{"formula": "aqueous-phase HF2⁻ attack cleaving the Ge–N linkage of the GeF3-NH2 cluster representing an oxidized germanium nitride surface", "case": "3 further explicit waters, etchant at 1 mol/L, associative path", "xc": "ωB97M-V/SMD//B3LYP-D4", "remark": "this method missed its lab check", "electronic energy of the fourth transition state relative to the separated reactants (Ge-F forms and H transfer) [kJ/mol]": -109.0, "electronic energy of the fourth intermediate relative to the separated reactants (adduct) [kJ/mol]": -176.9, "electronic energy of the fifth transition state relative to the separated reactants (Ge-N breaks) [kJ/mol]": -92.9, "electronic energy of the product complex relative to the separated reactants [kJ/mol]": -202.8}
{"formula": "the aqueous cleavage of the Si-N bond of Si(NH2)F2-N(SiH3)2 (a cluster model of silicon nitride) by H3PO4 with H3O⁺", "case": "3 further explicit waters, etchant at 1 mol/L, its parts already together, associative path", "xc": "ωB97M-V/SMD//B3LYP-D4", "remark": "this method missed its lab check", "electronic energy of the fourth transition state relative to the separated reactants (H transfer) [kJ/mol]": -140.0, "electronic energy of the fourth intermediate relative to the separated reactants (adduct) [kJ/mol]": -141.1, "electronic energy of the fifth transition state relative to the separated reactants (Si-N breaks) [kJ/mol]": -104.6, "electronic energy of the product complex relative to the separated reactants [kJ/mol]": -139.2}
{"formula": "HF2⁻-induced splitting of the Si–N bond of the water-solvated silicon nitride cluster SiF3-N(SiH3)2", "case": "6 further explicit waters, etchant at 1 mol/L, associative path", "xc": "ωB97M-V/SMD//B3LYP-D4", "remark": "this method missed its lab check", "electronic energy of the fourth transition state relative to the separated reactants (Si-N breaks) [kJ/mol]": -101.1, "electronic energy of the product complex relative to the separated reactants [kJ/mol]": -120.8}